crystal	symmetry	functional	remark	result
Ba2BiO6V	Cmc21	r2SCAN	-	largest coupling of a longitudinal thickness vibration 0.7 %; largest longitudinal piezoelectric strain coefficient 3.9 pC/N; largest longitudinal piezoelectric stress coefficient 0.34 C/m²; largest transverse coefficient e31,f of a clamped film 0.43 C/m²; largest longitudinal piezoelectric voltage coefficient 34.0 mV m/N; largest harvesting figure e31,f²/ε 1.7 GPa
SrGeO3	Pm-3m	r2SCAN	or more	electrons' distance to the next band at their edge 5.00 eV; electrons' least distance to the next band, among the states near their edge 5.00 eV
B2 YZn	-	linear response in PBEsol	-	electron-phonon coupling λ 0.71
lithium zinc phosphide (LiZnP)	F-43m	DD-r2SCANH with spin-orbit coupling	-	excess of the least direct gap over the band gap by DD-r2SCANH 0.69 eV